compound; space group; functional; formation energy [eV/atom]
Ra₂Cu₂VF₁₂; P-1; r2SCAN+U; -3.1